ZnPO3F in P-1 was studied in r²SCAN, where its density of states effective mass for electrons equals 0.54 m₀, its 300 K effective density of conduction-band states NC equals 9.9e+18 cm^-3, its spacing of the two lowest CBs equals 1.42 eV, its hole effective mass equals 3.5 m₀, its m*_DOS,h equals 4.7 m₀ and its VB effective density of states at 300 K equals 2.5e+20 cm^-3.

orthorhombic Cs2CdZnP2 in Ibam was studied in r2SCAN+rVV10, where its theoretical direct gap Eg^dir equals 0.51 eV.